{"compound": "alpha-gallium(III) nitride", "system": "P-F pair (P_N–Fᵢ), charge 0, spin 1/2, about Cs symmetry, nucleus: Ga with 4 N at 1.96 to 1.98 Å, 3.18 Å from the atom with the most spin", "method": "HSE", "remark": "this charge is never the stable one; rough, as it's sensitive to the k-mesh; the isotropic part lacks core polarization", "A_iso(⁶⁹Ga) [MHz]": -7.75, "axial hyperfine coupling constant b of ⁶⁹Ga (with A∥ = a + 2b) [MHz]": 0.44}